Ba-Zn-In compound Ba₂Zn₂In (No. 65) | DFT-r2SCAN | distance between nearest zinc atoms 2.54 Å | Ba–Zn nearest-neighbor distance 3.51 Å | Zn–In nearest-neighbor distance 3.53 Å
Tl₃CuTe₂Se₆ (No. 12) | r2SCAN+rVV10 | enthalpy of formation -0.18 eV atom⁻¹
Sc-Rh-Sn compound ScRh₂Sn (No. 139) | DFT-r2SCAN | mean imaginary part of the interband dielectric function from 800 to 2500 nm 14
ScMgIr (I4mm) | DFT-r2SCAN | orbital-resolved DOS at E_F for Sc 3d (eV⁻¹ per Sc atom) 0.095 | orbital-resolved DOS at E_F for Ir 5d (eV⁻¹ per Ir atom) 0.049
FeSnF6 (C2/m) | r2SCAN+U | density-of-states mass of conduction electrons 0.59 m0 | effective density of states in the conduction band at 300 K 1.1e+19 cm^-3 | energy of the next same-spin conduction band above the lowest conduction band 1.06 eV | hole effective mass 40 m0 | DOS effective mass m*_DOS (holes) 18 m0 | valence band effective density of states N_v at 300 K 1.8e+21 cm^-3
Na₅VO₅ (sodium vanadium oxide) (No. 57) | DFT-r2SCAN | single-crystal elastic constant C11 92.3 GPa | single-crystal elastic constant C12 23.2 GPa | single-crystal elastic constant C13 40.4 GPa | single-crystal elastic constant C22 92.7 GPa | single-crystal elastic constant C23 28.9 GPa | single-crystal elastic constant C33 88.4 GPa
Rb3AcNp2S6 (C2/m) | r2SCAN+rVV10 | Np spin moment magnitude (with SOC) 3.53 μB | total spin magnetization with SOC 7.74 μB per formula unit
CaIn2F6 (C2/c) | DFT-r2SCAN | density-of-states mass of conduction electrons 3.4 m0 | effective density of states in the conduction band at 300 K 1.6e+20 cm^-3 | energy difference between the first and second conduction bands 0.00 eV | hole effective mass 2.6 m0 | DOS effective mass m*_DOS (holes) 4.1 m0 | valence band effective density of states N_v at 300 K 2.1e+20 cm^-3
La-Ni-Zn compound La₃NiZn (No. 12) | DFT-r2SCAN | single-crystal elastic constant C44 9.2 GPa | single-crystal elastic constant C55 17.0 GPa | single-crystal elastic constant C66 4.7 GPa | single-crystal elastic constant C15 -3.2 GPa | single-crystal elastic constant C25 -2.0 GPa | single-crystal elastic constant C35 7.6 GPa
Sr₂InTeS₅ (No. 36) | r2SCAN+rVV10 | Fermi-level density of states 0.051 per eV per atom
SrCa₂SiO (No. 123) | DFT-r2SCAN | size of the Ca NMR quadrupolar coupling C_Q 4.14 MHz | highest-frequency Ca NQR line 0.888 MHz | zz component of the Si electric-field-gradient tensor in its principal axis system 1.76 ×10²¹ V/m² | Si quadrupolar asymmetry parameter η_Q 0.00 | zz component of the O electric-field-gradient tensor in its principal axis system -1.75 ×10²¹ V/m² | O quadrupolar asymmetry parameter η_Q 0.00
In₂S₃ (indium sulfide) (No. 8) | r2SCAN+rVV10 | electron effective mass m* 0.42 m0
Ti2Ni2Rh (P4/mbm) | DFT-r2SCAN | G 62.6 GPa | Young's modulus (Y) 170 GPa | Poisson's coefficient ν 0.36 | crystal density 7.91 g/cm^3 | incompressibility K 195 GPa | Ranganathan–Ostoja-Starzewski anisotropy index 0.52
La5Ni6Al11 (Cmmm) | DFT-r2SCAN | ratio of absorption cross-section to particle volume for a small sphere suspended in water at wavelengths of 400 to 700 nm 14 μm²/μm³ | ratio of absorption cross-section to particle volume for a small sphere suspended in water at wavelengths of 700 to 1350 nm 3.7 μm²/μm³
Bi₂AlS₄Br (No. 12) | r2SCAN+rVV10 | DOS effective mass m*_DOS (holes) 1.7 m0 | valence band effective density of states N_v at 300 K 5.4e+19 cm^-3 | energy offset between the first and second valence bands 0.24 eV
HfNi2As (P63/mmc) | DFT-r2SCAN | number of electrons in occupied 4p states per As atom 3.9 | mean energy of the filled arsenic 4p states measured from the Fermi level -4.97 eV